First-principles data

Compound, Method, Remark, Energy of the penetration transition state with respect to the isolated atom [eV], "Energy at the transition state for passing through, with respect to adsorption on the pristine sheet [eV]"
one C atom on free-standing graphene with a divacancy whose 4 rim atoms are replaced by N and O in turn, r2SCAN+rVV10, r2SCAN+rVV10 missed the one such barrier measured; changing places with one of the sheet's atoms may be far easier, -2.00, -1.00